Computed values

r²SCAN+U gives B6 Cu1 O13 Zn3 [Cm] a density of 4.26 g/cm³ and an energy above competing phases of 25 meV/atom.